hexagonal Pd2Ge (P-62m): theory against experiment

### Lattice constant c
| source | value | notes |
|---|---|---|
| r2SCAN+rVV10 | 3.494 Å | calculated |
| vdW-DF-cx | 3.382 Å | calculated |
| HSEsol | 3.419 Å | calculated |
| vdW-DF2 | 3.692 Å | calculated |
| hybrid DFT (HSE06) | 3.464 Å | calculated |
| HSE06+D3 | 3.353 Å | calculated |
| PBE0 | 3.473 Å | calculated |
| DFT-PBE | 3.506 Å | calculated |
| DFT-PBEsol | 3.406 Å | calculated |
| DFT (LDA) | 3.407 Å | calculated |
| DFT (r2SCAN) | 3.501 Å | calculated |
| BLYP | 3.66 Å | calculated |
| LAK | 3.601 Å | calculated |
| PBE+D3 | 3.367 Å | calculated |
| expt. | 3.408 Å | Fe2P type |

### Lattice constant a
| source | value | notes |
|---|---|---|
| hybrid DFT (HSE06) | 6.595 Å | calculated |
| SCAN | 6.611 Å | calculated |
| DFT-PBE | 6.763 Å | calculated |
| vdW-DF2 | 6.968 Å | calculated |
| DFT (r2SCAN) | 6.682 Å | calculated |
| r2SCAN+D3 | 6.646 Å | calculated |
| AM05 | 6.738 Å | calculated |
| optB88-vdW | 6.76 Å | calculated |
| B3LYP | 6.774 Å | calculated |
| DFT (LDA) | 6.63 Å | calculated |
| HSEsol | 6.634 Å | calculated |
| DFT-PBEsol | 6.697 Å | calculated |
| revPBE+D3 | 6.771 Å | calculated |
| PBE0 | 6.68 Å | calculated |
| expt. | 6.712 Å | Fe2P type |
| expt. | 6.67 Å | C22 |
| expt. | 6.673 Å | Fe2P type |

### Density
| source | value | notes |
|---|---|---|
| DFT-PBE | 10.25 g/cm³ | calculated |
| revTPSS | 10.8 g/cm³ | calculated |
| DFT (LDA) | 10.97 g/cm³ | calculated |
| r2SCAN+rVV10 | 10.63 g/cm³ | calculated |
| DFT-PBEsol | 10.73 g/cm³ | calculated |
| DFT (r2SCAN) | 10.5 g/cm³ | calculated |
| expt. | 10.69 g/cm³ | Fe2P type, X-ray density |